At the HSE12 level, GaAlBNAs$_{2}$ (space group Cm) shows a DOS near E$_{F}$ (about ±0.4 eV) of 0.024 states/eV per atom.

At the PBEsol+SOC level, VMo2Co9 (space group P-3m1) shows a DOS near E$_{F}$ (about ±0.4 eV) of 0.978 states/eV per atom.

According to HSE06, Mg$_{5}$CdPt$_{4}$Au$_{2}$ (space group I4/mmm) (pressure: 15 GPa) (remark: doubtful) has a DOS near E$_{F}$ (about ±0.4 eV) of 0.192 states/eV per atom.

At the HSEsol level, Ca$_{4}$Zn$_{4}$SiGe$_{3}$ (space group Imm2) shows a DOS near E$_{F}$ (about ±0.4 eV) of 0.174 states/eV per atom and a CaZnSi–CaZnGe mixing energy (P63/mmc endmembers as reference) of 0.266 meV per atom.

At the TASK level, SrCaMn$_{4}$P$_{4}$ (space group Cmmm) shows a DOS near E$_{F}$ (about ±0.4 eV) of 0.574 states/eV per atom, an electron spin polarization in an energy window around E$_{F}$ of 2.05 % and a largest on-site spin moment of 3.010 μB.

At the r2SCAN level, NbSn$_{2}$PtSe$_{8}$ (space group P2/m) (with the lattice vectors of NbSn$_{2}$PtS$_{8}$) shows a DOS near E$_{F}$ (about ±0.4 eV) of 0.304 states/eV per atom.

At the r2SCAN level, TiZn$_{5}$ (space group P2/m) shows a DOS near E$_{F}$ (about ±0.4 eV) of 0.434 states/eV per atom.

According to r2SCAN, Sc$_{6}$As$_{2}$PS$_{3}$ (space group C2/m) has a DOS near E$_{F}$ (about ±0.4 eV) of 0.390 states/eV per atom.

At the WC level, Ta$_{3}$AlC$_{2}$ (space group P6$_{3}$/mmc) shows a DOS near E$_{F}$ (about ±0.4 eV) of 0.194 states/eV per atom.

According to r2SCAN, In$_{5}$Ga$_{2}$Sb$_{7}$ (space group R3m) has a DOS near E$_{F}$ (about ±0.4 eV) of 0.055 states/eV per atom.

At the r2SCAN level, Mn$_{2}$Fe$_{4}$Al$_{5}$Sn (space group Imm2) shows a DOS near E$_{F}$ (about ±0.4 eV) of 0.530 states/eV per atom, an electron spin polarization in an energy window around E$_{F}$ of -41.42 %, a maximum zone-centre vibrational frequency of the computational cell of 382.2 cm-1, a largest on-site spin moment of 3.048 μB and a MnFe$_{2}$Sn$_{3}$–MnFe$_{2}$Al$_{3}$ mixing energy (Cmmm endmembers as reference) of -8.207 meV per atom.

According to GAM, Pt$_{2}$Pd$_{2}$Zn (space group C2/m) has a DOS near E$_{F}$ (about ±0.4 eV) of 1.084 states/eV per atom.

At the PBEsol level, Ti$_{6}$Co$_{4}$CuAg (space group I4/mmm) shows a DOS near E$_{F}$ (about ±0.4 eV) of 1.170 states/eV per atom, an electron spin polarization in an energy window around E$_{F}$ of 13.47 %, a maximum zone-centre vibrational frequency of the computational cell of 312.7 cm-1, a largest on-site spin moment of 0.646 μB and a Ti$_{3}$Co$_{2}$Cu–Ti$_{3}$Co$_{2}$Ag mixing energy (P4/mmm endmembers as reference) of 19.27 meV per atom.

According to PBEsol, Sn (space group Cmce) has a DOS near E$_{F}$ (about ±0.4 eV) of 0.548 states/eV per atom and a maximum zone-centre vibrational frequency of the computational cell of 118.4 cm-1.

At the r2SCAN level, Sc$_{6}$SnSiO$_{2}$ (space group Fm$\bar{3}$m) shows a DOS near E$_{F}$ (about ±0.4 eV) of 0.893 states/eV per atom, a maximum zone-centre vibrational frequency of the computational cell of 481.4 cm-1 and a Sc$_{3}$SnO–Sc$_{3}$SiO mixing energy (Pm$\bar{3}$m endmembers as reference) of 12.16 meV per atom.

According to MS-B86bl, ZrIr$_{2}$Co (space group C2/m) has a DOS near E$_{F}$ (about ±0.4 eV) of 0.811 states/eV per atom.

At the HSE06 level, HfPtZn (space group P$\bar{6}$2m) shows a DOS near E$_{F}$ (about ±0.4 eV) of 0.479 states/eV per atom and a maximum zone-centre vibrational frequency of the computational cell of 206.2 cm-1.

According to SG4, Sr$_{2}$NiAgSi$_{6}$ (space group Amm2) has a DOS near E$_{F}$ (about ±0.4 eV) of 0.306 states/eV per atom and a SrAgSi$_{3}$–SrNiSi$_{3}$ mixing energy (I4mm endmembers as reference) of -6.784 meV per atom.

According to HSE06, La2YRh3C6 (space group C2) has a DOS near E$_{F}$ (about ±0.4 eV) of 0.091 states/eV per atom and an YRhC$_{2}$–LaRhC$_{2}$ mixing energy (Amm2 endmembers as reference) of 14.28 meV per atom.

According to r2SCAN, CaPt$_{5}$Bi$_{6}$ (space group R32) has a DOS near E$_{F}$ (about ±0.4 eV) of 0.441 states/eV per atom and a maximum zone-centre vibrational frequency of the computational cell of 162.6 cm-1.

At the PBEsol level, Ag6CuNiIn4 (space group Cm) (remark: doubtful) shows a DOS near E$_{F}$ (about ±0.4 eV) of 0.341 states/eV per atom.

According to PBEsol, Nb3In (space group Pm-3n) has a DOS near E$_{F}$ (about ±0.4 eV) of 1.329 states/eV per atom.

At the AM05 level, TiPd$_{3}$Si$_{8}$ (space group Pm$\bar{3}$m) shows a DOS near E$_{F}$ (about ±0.4 eV) of 0.406 states/eV per atom.

At the LDA level, LaCuIn$_{3}$ (space group Fmm2) shows a DOS near E$_{F}$ (about ±0.4 eV) of 0.328 states/eV per atom.

According to vdW-DF2, Sr$_{2}$P (space group R$\bar{3}$m) has a DOS near E$_{F}$ (about ±0.4 eV) of 0.560 states/eV per atom.

At the MS-PBEl level, K$_{2}$In$_{2}$PbSn (space group P4mm) (remark: doubtful) shows a DOS near E$_{F}$ (about ±0.4 eV) of 0.262 states/eV per atom.

At the HISS level, In$_{5}$AlN$_{4}$As$_{2}$ (space group P3m1) shows a DOS near E$_{F}$ (about ±0.4 eV) of 0.087 states/eV per atom.

At the r2SCAN-L level, TaAlSn (space group Imma) shows a DOS near E$_{F}$ (about ±0.4 eV) of 0.443 states/eV per atom.

According to PBEsol, Nb$_{2}$Co$_{3}$Rh$_{3}$ (space group Fmmm) has a DOS near E$_{F}$ (about ±0.4 eV) of 0.882 states/eV per atom, a Voigt–Reuss–Hill shear modulus of 152.8 GPa, a VRH Young's modulus of 385.5 GPa, a maximum zone-centre vibrational frequency of the computational cell of 274.9 cm-1, a NbRh$_{3}$–NbCo$_{3}$ mixing energy (Pm$\bar{3}$m endmembers as reference) of 33.76 meV per atom and a Poisson's ratio (Hill) of 0.262.

At the HSE06 level, HfV2Rh9 (space group P-3m1) (+1.6% biaxial strain in the (0001) plane, other dimensions held) shows a DOS near E$_{F}$ (about ±0.4 eV) of 0.451 states/eV per atom, an E(ε) − E(0) of 13.97 meV per atom and a mean in-plane stress (negative in compression) of 9.771 GPa.

According to HSE06, CrB$_{2}$ (space group P6$_{3}$/mmc) has a DOS near E$_{F}$ (about ±0.4 eV) of 0.237 states/eV per atom.

According to HSE06, PtPdNi2 (space group Cmmm) has a DOS near E$_{F}$ (about ±0.4 eV) of 0.372 states/eV per atom, an electron spin polarization in an energy window around E$_{F}$ of -49.16 % and a largest on-site spin moment of 1.355 μB.